With DFT (PBEsol), we obtain for Na3LiCu4S4 (C2/m) a polycrystalline longitudinal sound velocity of 4.817 km s⁻¹, an aggregate shear-wave velocity V$_S$ of 2.601 km s⁻¹ and a θ$_D$^el of 337.3 K.
With DFT (PBEsol), we obtain for AlGaSb$_2$ (R3m) a polycrystalline longitudinal sound velocity of 4.362 km s⁻¹, an aggregate shear-wave velocity V$_S$ of 2.477 km s⁻¹ and a θ$_D$^el of 267.0 K.
Calculations on Ti3MgC (Pm-3m) with PET-OMAD-S (machine-learned potential) yield a polycrystalline longitudinal sound velocity of 7.891 km s⁻¹, an aggregate shear-wave velocity V$_S$ of 4.572 km s⁻¹ and a θ$_D$^el of 613.6 K.
Calculations on Hf$_3$CuN$_4$ (Pm$\bar{3}$m) with PET-MAD-S 1.6 (machine-learned potential) yield a polycrystalline longitudinal sound velocity of 6.248 km s⁻¹, an aggregate shear-wave velocity V$_S$ of 3.538 km s⁻¹ and a θ$_D$^el of 524.5 K.